Formula	Symmetry	System	Functional	Remark	Result
cubic Si	#227	W_i at the Frank partial (vacancy type), Burgers vector 1/3⟨111⟩, line along ⟨110⟩, fault plane (111), core structure: 5/7 ring, with every atom fourfold, one defect per 15.4 Å of line	HSE06 on r2SCAN geometries	not checked against measurements	lowest-formation-energy charge state in the dislocation core, E_F at midgap 0.00 e; ground-state charge of the defect in bulk material away from the dislocation, E_F at the middle of the band gap 0.00 e; charge transition level ε(+1/0) in the bulk, relative to the VBM 0.37 eV
interstitial Pd in amorphous HfO2	-	Fermi level at mid-gap	HSE06 on r2SCAN geometries	not checked against measurements; a learned potential made the glass	preferred charge state 0.00 e